Relaxed structures from a DFT study of an ordered monolayer of the carboxylic acid C7HF5O2 (R-COOH → RCOO* + H*, R = pentafluorophenyl, H* on a surface anion) on bare α-Al2O3(0001)

They can include metastable forms, forms that only their symmetry keeps from distorting, and reference structures, such as a clean host or a free molecule. Many lattices were held, and may come from another functional. Learned potentials proposed many of the starting structures, and made any amorphous part.

A slab (40 Al, 14 C, 10 F, 2 H and 64 O atoms), relaxed in rev-vdW-DF2 with the first 25 atoms held:
130
Lattice="-9.881 7.7793 0 -2.6948 -7.7793 0 0 0 36" pbc="T T F"
Al -2.694 -7.779 1
Al -3.592 -3.111 1
Al -8.084 -1.556 1
Al -4.49 1.556 1
Al -8.982 3.112 1
O -5.887 -5.154 1.137
O -3.316 -4.77 1.137
O -7.807 -3.214 1.137
O -5.167 -2.522 1.137
O -2.294 -2.043 1.137
O -9.658 -0.966 1.137
O -6.786 -0.487 1.137
O -4.214 -0.102 1.137
O -1.574 0.59 1.137
O -11.277 1.069 1.137
O -8.705 1.453 1.137
O -6.065 2.146 1.137
O -10.557 3.702 1.137
O -7.684 4.181 1.137
O -9.604 6.121 1.137
Al -1.796 -5.186 2.002
Al -6.287 -3.63 2.002
Al -2.694 -0.518 2.002
Al -7.185 1.038 2.002
Al -8.084 5.705 2.002
Al -4.484 -5.7 2.299
Al -0.899 -2.592 2.301
Al -5.385 -1.044 2.302
Al -9.887 0.517 2.307
Al -6.288 3.636 2.298
O -2.904 -6.165 3.298
O -4.895 -4.091 3.29
O -2.071 -3.736 3.289
O -6.585 -2.161 3.33
O -3.807 -1.491 3.29
O -1.287 -0.994 3.299
O -11.064 -0.631 3.311
O -8.294 0.049 3.317
O -5.788 0.564 3.298
O -2.962 0.939 3.278
O -10.256 2.096 3.309
O -7.48 2.48 3.299
O -4.732 3.187 3.302
O -9.201 4.739 3.297
O -6.689 5.216 3.305
Al -3.58 -3.116 4.193
Al -8.123 -1.576 4.231
Al -12.572 -0.001 4.213
Al -4.457 1.571 4.161
Al -8.977 3.129 4.196
Al -7.188 1.023 4.543
Al -2.669 -0.504 4.623
Al -11.686 2.562 4.64
Al -6.285 -3.603 4.655
Al -8.103 5.708 4.654
O -4.208 0.141 5.425
O -3.398 2.536 5.446
O -3.327 -4.544 5.461
O -4.986 -2.58 5.524
O -2.477 -2.121 5.495
O -9.489 -1.086 5.532
O -1.38 0.47 5.532
O -11.459 0.932 5.512
O -10.348 3.556 5.458
O -7.882 4.07 5.503
O -7.79 -2.97 5.57
O -6.948 -0.566 5.623
O -8.621 1.58 5.606
O -5.969 2.006 5.556
O -9.649 6.324 5.551
Al -5.256 -0.983 6.412
Al -10.805 5.102 6.386
Al -4.474 -5.666 6.485
Al -9.929 0.49 6.597
Al -6.323 3.655 6.561
Al -4.498 1.582 6.746
Al -2.723 -7.738 6.839
Al -3.591 -3.063 6.831
Al -9.026 3.124 6.839
Al -8.107 -1.607 6.877
Al -7.223 1.042 7.249
O -2.974 1.171 7.527
O -4.715 -4.184 7.627
O -2.044 -3.526 7.571
O -5.635 0.399 7.626
O -10.171 2.012 7.646
O -4.917 3.085 7.621
O -3.098 -6.209 7.687
O -3.977 -1.509 7.714
O -11.119 -0.445 7.745
O -8.476 -0.067 7.715
O -7.493 2.696 7.682
O -9.435 4.695 7.66
O -6.561 5.103 7.716
O -1.244 -1.013 7.949
O -6.619 -2.184 8.054
Al -8.109 5.695 8.11
Al -1.827 -5.144 8.21
Al -6.245 -3.992 8.375
Al -2.882 -0.309 8.376
H -0.913 -1.62 8.657
H -6.295 -1.476 8.65
O -6.034 -5.077 9.852
O -1.656 -4.777 9.971
O -2.807 0.501 10.046
F -8.102 5.332 10.089
C -2.653 1.749 10.342
C -10.596 3.854 10.297
O -10.748 5.073 10.424
C -9.238 3.225 10.526
C -8.06 3.971 10.472
F -5.701 4.252 10.624
C -6.79 3.462 10.684
F -10.103 1.001 10.849
C -9.063 1.851 10.766
C -7.802 1.295 10.969
C -6.668 2.099 10.958
F -4.825 -3.305 11.229
F -7.672 -0.024 11.213
F -5.471 1.553 11.22
C -4.334 -5.675 11.366
F -0.888 -0.161 11.67
C -4.117 -4.33 11.75
C -3.494 -6.637 11.969
C -3.147 -3.969 12.676
C -2.517 -6.285 12.895
F -2.97 -2.678 13.011
C -2.34 -4.95 13.247
F -11.611 0.55 13.448
F -11.261 3.171 14.122
